gas-phase oxidative addition WCp2 + H2O → WHCp2(OH); ωB97M-V//ωB97X-D3(BJ) (remark: this method missed its lab check on transition metals' reaction enthalpies; strong spin-orbit coupling is left out); Gibbs energy of reaction at 300 °C and 1 bar: -41.6 kJ/mol; Gibbs energy of reaction at 400 °C and 1 bar: -25.8 kJ/mol